First-principles data

| compound | system | functional | remark | ¹¹⁵In Fermi contact hyperfine coupling [MHz] | smallest-magnitude principal value of the ¹¹⁵In hyperfine tensor [MHz] | ¹¹⁵In hyperfine coupling tensor principal component (intermediate in magnitude) [MHz] | strongest principal hyperfine coupling to the indium-115 nucleus [MHz] |
|---|---|---|---|---|---|---|---|
| low-density a-InGaZnO4 model with ρ = 5.24 g·cm⁻³ | In atom (neighbours O at 2.03, 2.17, 2.25 and 2.33 Å; nearest metal In at 2.99 Å; 2.25 Å from the defect) with the most spin in its sphere at an O vacancy holding one H (charge 0; as H on metal; the missing O was bonded to 2 In and 2 Zn; nearest metals In at 1.8 Å, In at 2.2 Å, Zn at 2.3 Å, Zn at 2.5 Å and Ga at 4.0 Å) | r2SCAN meta-GGA | not checked against measurements; a learned potential made the glass; this method's Ga and In couplings were 30 to 70% too small in two measured radicals; the isotropic part lacks core polarization; this form is never the stable one in HSE06 | 4103 | 4029 | 4038 | 4241 |